SevenNet-l3i5 (machine-learned potential) predicts that the (110) Ta₂Co₂AlSb surface (I4̄2d) (10.2 Å film) has a surface energy γ of 1.7 J m-2.

hybrid DFT (HSE06) predicts that NaFeS2O8 (C2/m) (remark: not the ground state) has a theoretical widest band gap in the vicinity of the Fermi level of 3.342 eV, a theoretical energy of the lowest unoccupied state relative to the highest occupied state of 3.342 eV and a highest spin moment of any atom of 4.218 μB.

PBEsol+D3(BJ) gives the (100) KAgSe surface (P4/nmm) (13.3 Å film) an ionization potential (IP) of 3.4 eV.

TPSS predicts that the (101) Ra₂TeH₂ surface (I4/mmm) (12.7 Å film) has an electron affinity (EA) of 0.8 eV.

r2SCAN+rVV10 predicts that the (100) NaMg₂AlS₄ surface (I4̄2m) (15.0 Å film) has an electron affinity (EA) of 3.6 eV.

HLE16 predicts that a neutral Al vacancy (site 4 of 4) in ScAlN2 (Pm) (32-atom cell) has a total magnetization of the cell of 3.001 μB and a highest spin moment of any atom of 0.639 μB.

DFT (r2SCAN) gives RhPt₂Zn₄ (I4/mmm) an electronic DOS in a window of about ±0.4 eV centered on the Fermi energy of 0.268 states/eV per atom.

HSE12s gives ZrTaAlC (P63mc) an electronic DOS in a window of about ±0.2 eV centered on the Fermi energy of 0.289 states/eV per atom.

DFT-PBEsol predicts that UNiO4 (Imma) has a length of lattice vector a of 6.487 angstrom, a b-axis lattice constant of 6.724 angstrom and a c of 6.318 angstrom.

DFT-PBEsol predicts that Mo3ScCo8 (C2) (far pair) (remark: doubtful: the cells may be in different spin or electronic states, so their differences needn't come from the stated change) has a pair association energy (negative favors association) of -0.207 eV.

DFT (LDA) predicts that a neutral Ge antisite on the Te site (next to 2 Ag, 1 Ge and 3 Sn) in Ag₂Sn₃GeTe₆ (P1̄) (36-atom cell) has an electronic DOS in a window of about ±0.4 eV centered on the Fermi energy of 0.391 states/eV per atom.

r2SCAN+D3(BJ) predicts that a neutral Ta-on-Mo antisite (site 2 of 2) in TaNbMo2S8 (Pmm2) (24-atom cell, from the pure elements) has a formation energy E_f of -0.8 eV.

MACE-MPA-0 (machine-learned potential) predicts that AuTlS₂ (P4/mbm) has a volume of 27 Å³ per atom.

DFT-PBEsol predicts that Y₂TeSe (P4mm) has a theoretical band gap Eg of 0.0 eV.

DFT-PBEsol gives Pd₂Au₆Al (C2/m) a length of lattice vector a of 14.25 angstrom, a b-axis lattice constant of 2.910 angstrom, a c of 7.082 angstrom, a crystallographic density Dx of 16.29 g/cm3, a mean nearest-neighbour distance of 2.682 angstrom and a ∠(a, c) of the conventional cell of 99.16 °.

r2SCAN+SOC predicts that Li₂CuAs (P3̄m1) has an electronic DOS in a window of about ±0.4 eV centered on the Fermi energy of 0.062 states/eV per atom.

OFR2 predicts that the neutral Sn vacancy in Zr₅AgSn₃ (P6₃/mcm) (36-atom cell, from the pure elements) (remark: doubtful: it includes the strain energy of another functional's geometry) has a formation energy E_f of 3.3 eV.

DFT-PBEsol predicts that the (001) surface of Rh2Pt5 (C2/m) (18.2 Å film) has a WF of 5.4 eV.

optPBE-vdW predicts that an Au substitutional on Ta (site 1 of 2) in SrTa₄O₁₁ (P6₃22) (1 in 8) has a ΔE_sub of 12.0 eV.

DFT-PBEsol predicts that the (100) TiRh₂ surface (Cmmm) (7.6 Å film) has an electronic DOS in a window of about ±0.2 eV centered on the Fermi energy of 0.797 states/eV per atom.

r2SCAN+D3(BJ)-ATM gives a S substitutional on O in CaScAsO (Pmma) (1 in 8) a ΔE_sub of 3.5 eV.

rMGGAC predicts that Bi substituting for Si in SiWO5 (C2/c) (1 in 4) has a total magnetization of the cell of 1.002 μB and a highest spin moment of any atom of 0.194 μB.

hybrid DFT (HSE06) gives the (001) surface of TaPd3 (P21/m) (9.0 Å film) an electronic DOS in a window of about ±0.2 eV centered on the Fermi energy of 0.561 states/eV per atom.

DFT-PBEsol predicts that a Zn substitutional on In in InAl₃PAs₃ (Pmm2) (1 in 4) has a ΔE_sub of 0.5 eV.